DFT results

We ran r2SCAN meta-GGA on O at the [1-210](10-11) STGB in hcp Ru (tilt axis [1-210], boundary plane (10-11)) (substituting on the most compressed Ru site, one solute atom per 0.66 nm²) (remark: this method missed its lab check) and found that its solute binding energy relative to an interstitial site in bulk Ru, negative if bound is 0.00 eV.